Calculated properties

GdZnAsO (P4/nmm) by r2SCAN -> rms displacement along one axis at 298 K (Gd) 0.078 Å, rms displacement along one axis at 298 K (Zn) 0.106 Å, rms displacement along one axis at 298 K (As) 0.093 Å, rms displacement along one axis at 298 K (O) 0.082 Å
Na2CuP2O7 (C2/c) by r2SCAN -> rms displacement along one axis at 298 K (Na) 0.116 Å, rms displacement along one axis at 298 K (Cu) 0.101 Å, rms displacement along one axis at 298 K (P) 0.085 Å, rms displacement along one axis at 298 K (O) 0.113 Å
Mg2Al3CrS8 (R-3m) by r2SCAN -> rms displacement along one axis at 298 K (Mg) 0.091 Å, rms displacement along one axis at 298 K (Al) 0.087 Å, rms displacement along one axis at 298 K (Cr) 0.077 Å, rms displacement along one axis at 298 K (S) 0.082 Å
MgZn7O8 (Cm) by r2SCAN -> rms displacement along one axis at 298 K (Mg) 0.082 Å, rms displacement along one axis at 298 K (Zn) 0.086 Å, rms displacement along one axis at 298 K (O) 0.084 Å
Ca2Sn3O8 (C2/m) by r2SCAN -> rms displacement along one axis at 298 K (Ca) 0.079 Å, rms displacement along one axis at 298 K (Sn) 0.065 Å, rms displacement along one axis at 298 K (O) 0.080 Å
stannite Cu2HgSnS4 by r2SCAN -> rms displacement along one axis at 298 K (Cu) 0.135 Å, rms displacement along one axis at 298 K (Hg) 0.144 Å, rms displacement along one axis at 298 K (Sn) 0.097 Å, rms displacement along one axis at 298 K (S) 0.104 Å
Ag2SiSe3 (P2_1/c) by r2SCAN -> rms displacement along one axis at 298 K (Ag) 0.190 Å, rms displacement along one axis at 298 K (Si) 0.115 Å, rms displacement along one axis at 298 K (Se) 0.131 Å
IrPSe (Pca2_1) by r2SCAN -> rms displacement along one axis at 298 K (Ir) 0.047 Å, rms displacement along one axis at 298 K (P) 0.055 Å, rms displacement along one axis at 298 K (Se) 0.054 Å